DFT results

formula  symmetry  theory  modulus of rigidity [GPa]  Young's modulus [GPa]
B7AsP6  C2  DFT-r2SCAN  168  377
actinium boride AcB6  Pm-3m  DFT-r2SCAN  157  364